DFT results

[HSE06 on r²SCAN geometries] low-density a-InGaZnO4 (ρ = 5.24 g/cm³), O atom (bonded to 2 Ga and 1 Zn; 3.71 Å from the defect) at interstitial H (charge -1; as a hydroxyl; nearest metals Ga at 2.5 Å, In at 2.8 Å, Zn at 3.1 Å, Ga at 3.2 Å and Zn at 5.4 Å) (remark: such values missed their lab check; a learned potential made the glass; it may ionize in a larger cell; metals trap two of the electrons, and in HSE06 such forms are almost never as stable as charge +1; includes a lasting rearrangement of the glass): nuclear quadrupole coupling constant C_Q of ¹⁷O = 5.24 MHz
[LAK on r²SCAN geometries] amorphous 2:1:1 indium-gallium-zinc oxide, O atom (bonded to 2 In and 1 Zn; 3.80 Å from the defect) at an O vacancy (charge +2; the missing O was bonded to 2 In and 2 Zn; nearest metals Zn at 1.8 Å, Zn at 2.1 Å, In at 2.3 Å, In at 2.7 Å and Ga at 3.3 Å) (remark: such values missed their lab check; a learned potential made the glass; includes a lasting rearrangement of the glass; the sign means little, as η is near 1): nuclear quadrupole coupling constant C_Q of ¹⁷O = 1.50 MHz